Simulation summary

| Formula | System | Theory | Remark | Result |
|---|---|---|---|---|
| low-density non-crystalline InGaZnO4 (mass density 5.24 g/cm³) | Ga atom (neighbours O at 1.86, 1.88 and 1.88 Å; H at 1.57 Å; nearest metal Zn at 2.94 Å; 1.57 Å from the defect) at an O vacancy holding one H (charge -1; as H on metal; the missing O was bonded to 2 Ga and 2 Zn; nearest metals Ga at 1.8 Å, Zn at 2.5 Å, Ga at 2.9 Å, In at 3.3 Å and Zn at 3.5 Å) | HSE06 ΔSCF on r2SCAN geometries | not checked against measurements; a learned potential made the glass; it may ionize in a larger cell; metals trap two of the electrons, and in HSE06 such forms are almost never as stable as charge +1; includes a lasting rearrangement of the glass; without the cell's charged background, about 0.2 eV higher per unit of positive charge | Ga 2p core-level binding energy shift relative to the Ga average in the defect-free film -0.20 eV |
| α-cristobalite SiO2(101) with 4.9 single silanols per nm² | band of the umbrella of CH3 bonded to C (2 modes per cell) at the reacting site after the step O-H* + Hf(MeCp)2Me(OMe) → O-Hf(MeCp)2(OMe)* + CH4, 1.6 nm² cell | r2SCAN+rVV10 | not checked against measurements; the product may have lower forms | IR intensity per cell from the dynamic dipole normal to the surface 1.8 km/mol |
| InMe3 adsorbed on Si(111), with one CH3 on each top Si atom | coverage 0.87 × 10¹⁴ cm⁻², molecular state | r2SCAN+rVV10 | - | smallest interatomic distance between non-bonded adsorbate In and surface C atoms 3.07 Å |
| β-Si3N4(0001) with 6.0 NH2/nm² and 6.0 NH/nm² | band of the rock of NH2 bonded to Si (the highest in wavenumber of 3 such; one mode per cell) at the reacting site after the step N-H* + Hf(NEtMe)4 → N-Hf(NEtMe)3* + HNEtMe, 1.5 nm² per periodic cell | DFT-PBEsol | not checked against measurements; the product may have lower forms; rough, from few k-points | in-plane infrared intensity Ix + Iy per cell 180 km/mol |
| 4H-SiC | interstitial boron, μ_tot(q = +2) = 1 μB, μ_tot(q = +1) = 0 μB | DFT-r2SCAN | such barriers missed their lab check, and real ones can be far lower | classical hole-capture energy barrier from the crossing of the configuration-coordinate curves, initial charge +1 0.11 eV; Marcus barrier for hole capture in charge state +1 0.15 eV |
| CaF2-type CoSi2 | vacancy-mediated aluminum diffusion on the cobalt sublattice, path: the lowest for long-range travel | DFT-r2SCAN | a rival form or path lies close; not checked against measurements | lowest principal component of the activation elastic dipole tensor, transition state minus the orientation average of the ground state (positive if the crystal expands) 2.1 eV; intermediate principal value of the saddle-point elastic dipole tensor relative to the orientation-averaged ground state (positive = expansive) 6.3 eV; max. principal value of the migration dipole tensor, transition state minus orientational average of the ground state (> 0 for expansion) 9.5 eV |
| the reaction Mo(CO)(NO)* → Mo(CO)* + NO* on Mo(321) | - | rev-vdW-DF2 | this method puts whole depositions too far uphill | reaction energy for separately adsorbed reactants and products 0.38 eV |
| amorphous Ga-Zn-O with Ga:Zn = 1:5 | Zn atom (bonded to 4 O; 2.25 Å from the defect) at interstitial H (charge -1; as a hydroxyl; nearest metals Zn at 2.2 Å, Ga at 2.3 Å, Zn at 2.5 Å, Zn at 2.6 Å and Zn at 2.7 Å) | DFT-r2SCAN | not checked against measurements; a learned potential made the glass; metals trap two of the electrons, and in HSE06 such forms are almost never as stable as charge +1; includes a lasting rearrangement of the glass; without the cell's charged background, about 0.2 eV higher per unit of positive charge; with the core hole its sign may differ | initial-state ΔBE(Zn 1s) vs. the Zn mean in the defect-free film -0.54 eV; initial-state ΔBE(Zn 1s) vs. the same atom without the defect 0.06 eV |